Calculations on tetragonal Mg$_4$VO$_5$ [I4/m, no. 87] with r²SCAN yield a formation energy per atom of -2.8 eV per atom.
With r²SCAN, we obtain for orthorhombic BaGa$_2$B$_2$O$_7$ [Cmcm, no. 63] a shear elastic modulus of 35 GPa and a Young modulus of 93 GPa.
Calculations on the (30-31) surface of YRh5 [P6/mmm] with r²SCAN yield a work function φ of 4.3 eV.
Calculations on hcp Sc [P6$_3$/mmc, no. 194] with r²SCAN yield a ρ$_{calc}$ of 2.99 g/cc, an energy above the convex hull of competing phases of 0 meV atom⁻¹, a cohesive energy (E$_{coh}$) of 4.02 eV per atom and a total DOS at the Fermi energy of 0.84 per eV per atom. In the lab, it shows a density of 2.99 g/cm³ (α, 293 K) and a cohesive energy of 377.8 kJ/mol (heat of sublimation).
Calculations on Rb2AgNbSe4 [#70] with r²SCAN+rVV10 yield a ρ$_{calc}$ of 4.52 g/cc, an energy above the convex hull of competing phases of -26 meV atom⁻¹ and a cohesive energy (E$_{coh}$) of 3.88 eV per atom.
Calculations on tetragonal AgCd$_2$AlS$_4$ [I$\bar{4}$2m, no. 121] (face: (1 1 2)) with a learned potential, on slabs that it relaxed and DFT didn't yield a mean surface energy γ of the equilibrium morphology (slabs relaxed by ML force field, not by DFT) of 0.64 J m-2, a Wulff area fraction of the main facet family from slabs relaxed with a machine-learning potential but not with DFT of 46 %, a Wulff shape flatness (MLIP-relaxed slabs, no DFT relaxation) of 1, an elongation of the equilibrium crystal shape from slabs relaxed with a machine-learned potential rather than DFT of 1.06, a Wulff particle sphericity Ψ (surface slabs relaxed by a machine-learning force field, not DFT) of 0.94 and an area fraction of {112} facets in the Wulff shape (MLIP-relaxed slabs, no DFT relaxation) of 1 %.
With r²SCAN, against HSE06's band edges, we obtain for Mn on Ge's site in MgGeAs2 [I-42d] a donor level below the CBM of 1.33 eV, an energy of the defect's acceptor level (E$_{VBM}$ = 0) of 0.60 eV and an ionization energy of the deepest defect level, measured from the nearer band edge of 0.60 eV.
With HSE06, we obtain for monoclinic AsS$_2$ [P2$_1$, no. 4] a calculated band-gap energy of 2.1 eV.
Calculations on Fe3Sn [P63/mmc] with PBEsol yield a mean surface energy of the equilibrium morphology of 1.535 J m-2, a fractional area of the dominant set of symmetry-equivalent faces on the Wulff polyhedron of 61 %, a flatness of the Wulff construction of 1, an elongation of the Wulff polyhedron of 1.32, an ECS sphericity of 0.91 and a formation energy of a 5 nm nanoparticle of 0.222 eV per atom.
With HSE06, we obtain for BeFe8Ga7Te8O48 [P1] a ρ$_{calc}$ of 6.00 g/cc and an energy above the convex hull of competing phases of 102 meV atom⁻¹.
With r²SCAN+rVV10, we obtain for InSnTe [R-3m] a calculated E$_g$ (freestanding monolayer) of 0.61 eV.
Calculations on trigonal Y$_2$ScS$_3$ (10$\bar{1}$2) [P$\bar{3}$m1, no. 164] with PBEsol yield an E$_{surf}$ of 0.6 J m-2.